Pd2Si in P31m, #157, Sn substituting for Pd (Sn_Pd) (4-fold site), substituted fraction x = 1/18 by r2SCAN-L (remark: doubtful: it includes the strain energy of another functional's geometry) => substitution energy 3.12 eV